Calculated properties

- Tl$_{5}$LaS$_{4}$ in C2/m: r2SCAN+rVV10 calculated least direct gap with spin-orbit coupling 1.45 eV
- PbLuCuSe$_{3}$ in Cmcm: DFT (r2SCAN) calculated least direct gap with spin-orbit coupling 1.35 eV